Within rev-vdW-DF2, W((CH3)3CN)2(CH3NCH2)(N(CH3)2) adsorbed on Si-terminated tetragonal WSi2(112) is found to have a closest W(ads)–Si(surf) contact of 2.82 Å, a d_min(W_ads-W_surf) of 2.99 Å, a closest C(ads)–Si(surf) contact of 1.97 Å, a closest N(ads)–Si(surf) contact of 1.75 Å, a longest intra-adsorbate W-N bond length of 2.31 Å and a longest intra-adsorbate C-N bond length of 1.50 Å.